LAK ΔSCF on r2SCAN geometries predicts that a Ga atom (neighbours O at 1.92, 2.00, 2.02 and 2.04 Å; H at 1.60 Å; nearest metal Ga at 2.91 Å; 1.6 Å from the defect) at an O vacancy holding one H (charge +1; as H on metal; the missing O was bonded to 1 In and 2 Ga; nearest metals Ga at 2.1 Å, In at 2.5 Å, Ga at 2.6 Å, Ga at 3.2 Å and Ga at 3.4 Å) in amorphous In-Ga-Zn oxide (In:Ga:Zn = 1:4:1) (remark: not checked against measurements; a learned potential made the glass; without the cell's charged background, about 0.2 eV higher per unit of positive charge) has a Ga 2p core-level shift (CLS) from the mean Ga binding energy in the pristine film of -0.01 eV.
r2SCAN ΔSCF on HSE06 geometries gives a Ga atom (bonded to 3 N at 1.94 Å; 2.0 Å from the defect's centre; 6.1 Å into the Al0.25Ga0.75N from the interface at the N face (000-1) of GaN) at an N vacancy (charge +1; 6.1 Å into the Al0.25Ga0.75N from the interface at the Ga face (0001) of GaN) in a stack of pseudomorphic Al0.25Ga0.75N layer on a GaN(0001) substrate (remark: atoms' shifts narrowly missed their lab check; one small model of the interface; the alloy is an ordered stand-in; includes this model's interface dipole) a Ga 2p binding energy shift referenced to the average in the interior of defect-free GaN of 0.60 eV.
LAK ΔSCF on r2SCAN geometries predicts that a Ga atom (neighbours O at 1.94, 1.95, 1.99 and 2.06 Å; H at 1.61 Å; nearest metal Ga at 2.77 Å; 1.61 Å from the defect) at interstitial H (charge -1; as H on metal; nearest metals Ga at 1.6 Å, Zn at 2.1 Å, Ga at 2.3 Å, Ga at 2.9 Å and Ga at 3.1 Å) in a-GaZnO (Ga:Zn = 2:1) (remark: not checked against measurements; a learned potential made the glass; usually not the lowest form at this charge; includes a lasting rearrangement of the glass; without the cell's charged background, about 0.2 eV higher per unit of positive charge) has a Ga 2p core-level shift (CLS) from the mean Ga binding energy in the pristine film of -0.53 eV.
r2SCAN ΔSCF predicts that a Ga atom (neighbours O at 1.87, 1.93, 1.97 and 2.02 Å; H at 1.67 Å; nearest metal Ga at 2.82 Å; 1.67 Å from the defect) at an O vacancy with two H 3.9 and 4.1 Å away (charge 0; as two H on metals; the missing O was bonded to 3 Ga; the metals nearest to the vacant site are Ga at 2.1 Å, Ga at 2.1 Å, Ga at 2.8 Å, Ga at 2.9 Å and Ga at 2.9 Å) in a-InGaO (In:Ga = 1:5) (remark: not checked against measurements; a learned potential made the glass; includes a lasting rearrangement of the glass) has a Ga 2p core-level shift (CLS) from the mean Ga binding energy in the pristine film of -0.26 eV.
r2SCAN ΔSCF gives Te on As's site in CuAu-I ordered InGaAs2 (space group P-4m2) (In and Ga in alternate (001) planes (the real alloy is mostly random), charge +1, atom: Ga with 3 As at 2.44 to 2.45 Å and 1 Te at 2.73 Å, 2.7 Å from the defect) (remark: such values missed their lab check, which had only other elements; one k-point can split like atoms by about 0.3 eV) a Ga 2p binding energy shift with respect to the pristine bulk of 0.44 eV, an initial-state Ga 2p binding-energy shift with respect to the pristine crystal of 0.44 eV and a screening contribution to the Ga 2p binding-energy shift with respect to the pristine crystal of 0.00 eV.
r2SCAN ΔSCF on HSE06 geometries predicts that a Ga atom (bonded to 3 O at 1.88 to 2.10 Å and 1 Zn at 2.46 Å; 1.4 Å from the defect's centre; 2.7 Å into the amorphous InGaZnO4 from the interface) at an O vacancy (charge 0; 3.9 Å into the amorphous InGaZnO4 from the interface) in a stack of amorphous Al2O3 on amorphous InGaZnO4 (remark: atoms' shifts narrowly missed their lab check; one small model of the interface; includes a wider rearrangement of the stack) has a Ga 2p binding energy shift with respect to the same atom without the defect of -1.01 eV.
r2SCAN ΔSCF gives a Ga atom (with a share of the trapped electrons; neighbours O at 1.87, 1.94 and 1.99 Å; nearest metal Ga at 2.57 Å; 1.54 Å from the defect) at an O vacancy (charge 0; the missing O was bonded to 1 In and 2 Ga; nearest metals Ga at 1.4 Å, Ga at 1.5 Å, In at 3.3 Å, In at 3.4 Å and Ga at 3.5 Å) in amorphous 1:2:1 indium-gallium-zinc oxide (remark: not checked against measurements; a learned potential made the glass; includes a lasting rearrangement of the glass) a Ga 2p core-level shift (CLS) from the mean Ga binding energy in the pristine film of -0.32 eV.
LAK ΔSCF on r2SCAN geometries predicts that a Ga atom (neighbours O at 1.92, 1.95, 2.06 and 2.09 Å; H at 1.54 Å; nearest metal Ga at 3.02 Å; 1.54 Å from the defect) at an O vacancy holding one H (charge -1; as H on metal; the missing O was bonded to 3 Ga; nearest metals Ga at 1.6 Å, Ga at 1.7 Å, Ga at 2.1 Å, Ga at 3.2 Å and Ga at 3.6 Å) in amorphous Ga-Zn oxide (Ga:Zn = 5:1) (remark: not checked against measurements; a learned potential made the glass; metals trap two of the electrons; without the cell's charged background, about 0.2 eV higher per unit of positive charge) has a Ga 2p core-level shift (CLS) from the mean Ga binding energy in the pristine film of -0.38 eV.
HSE06 ΔSCF on r2SCAN geometries predicts that a Ga atom (with a share of the trapped electrons; neighbours O at 1.85, 1.87 and 1.89 Å; nearest metal Ga at 2.46 Å; 1.64 Å from the defect) at an O vacancy with one H 2.2 Å away (charge -1; as H on metal; the missing O was bonded to 2 Ga and 2 Zn; the metals nearest to the vacant site are Ga at 1.4 Å, Ga at 1.6 Å, Zn at 2.1 Å, Zn at 2.6 Å and Zn at 2.7 Å) in amorphous Ga-Zn oxide (Ga:Zn = 1:1) (remark: not checked against measurements; a learned potential made the glass; metals trap two of the electrons; without the cell's charged background, about 0.2 eV higher per unit of positive charge) has a Ga 2p core-level shift (CLS) from the mean Ga binding energy in the pristine film of -0.75 eV.